First-principles data

HSE06 hybrid DFT predicts that Al2GaIn3As2Sb4 (space group #1) (remark: doubtful: it includes the strain energy of another functional's geometry) has a mixing energy relative to Ga2AlAsSb2 and In2AlAsSb2 in the Cm structure of 0.391 meV per atom.